Formula	Symmetry	Case	Functional	Remark	Substitution energy [eV]
TaW$_4$Mo$_3$	Pmmm, No. 47	Cr$_{Mo}$ (site 1 of 2), substitution level 1/12	r²SCAN	-	0.67
La2Pt4PdGa3	C222	Sn substituting for Ga (8-fold site), 1 in 9	HSE06	doubtful: it includes the strain energy of another functional's geometry	-0.10
PtPdTe2Se2	P21/c	P substituting for Se, 1 in 8	HSE06	doubtful: it includes the strain energy of another functional's geometry	-0.17
V$_{12}$SnGe$_3$	Pmmm, No. 47	As$_{Ge}$ (site 2 of 2), substitution level 1/6	HSE06	-	-0.76
CrB-type tantalum monoboride	-	Zr$_{Ta}$, substitution level 1/14	optB88-vdW	doubtful: it includes the strain energy of another functional's geometry	0.25
chalcopyrite AgInS2	I-42d	Ti substituting for In, 1 in 10	SCAN+rVV10	doubtful: it includes the strain energy of another functional's geometry	-1.38
MoCuAl$_4$	I4/mmm, No. 139	In$_{Al}$, substitution level 1/16	LDA	doubtful: it includes the strain energy of another functional's geometry	0.49
Fe$_4$Al$_3$Ge	P4/mmm, No. 123	Ga$_{Al}$ (site 2 of 2), substitution level 1/12	HSE06	doubtful: the cell isn't fully relaxed	-0.38
Ta$_2$PdS$_6$	C2/m, No. 12	Se$_{S}$ (site 2 of 3), substitution level 1/18	rVV10	-	0.52
Ga$_2$GeO$_5$	Pnnm, No. 58	Cr$_{Ge}$, substitution level 1/4	HSE06	doubtful: it includes the strain energy of another functional's geometry	0.01
barium hafnium sulfide	Cmmm, No. 65	Bi$_{Hf}$, substitution level 1/6	SevenNet-0 (machine-learned potential)	-	4.47
Sr$_3$Ag$_{11}$	C2/m, No. 12	Y$_{Sr}$ (16-fold site), substitution level 1/6	optB86b-vdW	doubtful: it includes the strain energy of another functional's geometry	0.12
Sr$_2$CaAl$_9$	R-3m, No. 166	Ba$_{Sr}$, substitution level 1/8	r²SCAN	-	0.28
SnGe$_2$Si$_5$	Amm2, No. 38	C$_{Sn}$, substitution level 1/4	HSE06	doubtful: it includes the strain energy of another functional's geometry	0.95
platinum ditelluride	-	Sn$_{Pt}$ in a sheet, substitution level 1/12	PBEsol	-	0.64
Al$_4$Zr$_2$C$_5$	R-3m, No. 166	Ag$_{Zr}$, substitution level 1/6	MS-PBEl	doubtful: it includes the strain energy of another functional's geometry	6.68
Ta2Al	I41/amd	W substituting for Ta (next to 6 Al and 6 Ta), 1 in 16	PBEsol	-	0.60
Ti$_5$Sn$_2$	C2/m, No. 12	Nb$_{Ti}$ (site 1 of 3), substitution level 1/20	r2SCAN+D3(BJ)	-	0.35
4H-niobium diselenide	-	Sn$_{Nb}$ (site 1 of 3), substitution level 1/16	r2SCAN+SOC	doubtful: it includes the strain energy of another functional's geometry	3.51
hexagonal YGaO$_3$	P6$_3$cm, No. 185	P$_{O}$ (site 3 of 4), substitution level 1/18	OFR2	doubtful: it includes the strain energy of another functional's geometry	7.08
Ag2CuSiS4	I-4	In substituting for Si, 1 in 4	PET-OMat-S (machine-learned potential)	-	1.22
MgPt$_5$P	P4/mmm, No. 123	Ag$_{Mg}$, substitution level 1/4	LDA	doubtful: it includes the strain energy of another functional's geometry	3.10
TiGa$_2$F$_8$	C2/m, No. 12	Ge$_{Ga}$, substitution level 1/6	PET-OMat-S (machine-learned potential)	-	1.15
ScInN$_2$	Pm, No. 6	Ga$_{In}$ (site 1 of 3), substitution level 1/6	PBEsol	-	-0.41